DFT results

Compound & Space group & System & Method & Remark & Result \\
\hline
Ba$_2$Se$_3$ & #36 & (010) facet, 13.2 Å film & hybrid DFT (HSE06) & - & computed smallest valence-to-conduction band gap at the same k-point 2.292 eV \\
SmTl & Pm-3m & (110) surface, 8.2 Å film & DFT-PBEsol & - & work function φ 3.43 eV \\
Ti$_4$MoCo$_3$ & #123 & (110) facet, 4.3 Å film & DFT (r2SCAN) & - & work function φ 4.26 eV \\
Lu4Sc2Zn5Si & Cm & - & MS-PBEl & - & computed band gap E$_g$ 0.00 eV \\
ordered Ge$_{0.2}$Si$_{0.8}$ & #141 & (001) facet, 13.7 Å film, hydrogen-capped & MS-B86bl & - & CBM depth below vacuum 3.72 eV \\
CsLiCd$_3$O$_4$ & #8 & neutral cadmium vacancy (site 3 of 3), 27-atom cell & DFT-PBEsol & - & net spin magnetic moment per cell 1.994 μB; max. atomic spin moment m$_s$ 0.290 μB \\
TiCo$_6$Al$_5$ & #65 & neutral cobalt vacancy (next to 6 Al and 2 Ti), 36-atom cell, from the pure elements & DFT-PBEsol & - & defect formation energy 1.25 eV \\
FeRhPd & #129 & - & DFT-PBEsol & - & shear sound speed (polycrystalline) 2.983 km/s; θ$_D$^el 419.1 K \\
Zr2O2TeS & Imma & - & r²SCAN+D3(BJ) & - & computed band gap E$_g$ 1.32 eV \\
ordered Sn$_{0.125}$Ge$_{0.875}$ & #6 & neutral germanium vacancy (site 9 of 14), 32-atom cell & DFT-PBEsol & doubtful: a label or description may not fit the structure that was computed & electronic DOS in a window of about ±0.4 eV centered on the Fermi energy 0.202 states/eV per atom \\
Na$_2$SnI$_4$ & #65 & - & DFT (r2SCAN) & - & computed band gap E$_g$ 2.66 eV \\
Hg$_3$STe$_2$ & #44 & (010) facet, 6.7 Å film & hybrid DFT (HSE06) & - & computed smallest valence-to-conduction band gap at the same k-point 1.526 eV \\
CuInTe$_2$ & #122 & manganese dopant on an indium site, 10% Mn & DFT (r2SCAN) & doubtful: the moment doesn't fit the electron count, so bands are partly filled on this k-mesh & net spin magnetic moment per cell 4.612 μB; max. atomic spin moment m$_s$ 4.441 μB \\
KSnFI$_2$ & #11 & - & SevenNet-0+D3(BJ) (machine-learned potential) & doubtful: it relaxed to a cell whose proportions differ from the given one's by over 8% & cell volume per atom 31.9 Å^3/atom \\
CsSnGaF6 & P1 & neutral F vacancy (site 6 of 6), 27-atom cell, from the pure elements & DFT-PBEsol & - & defect formation energy 5.16 eV \\
TlO$_3$Cl & #160 & - & GW (G0W0 from r²SCAN) & - & computed band gap E$_g$ 6.52 eV \\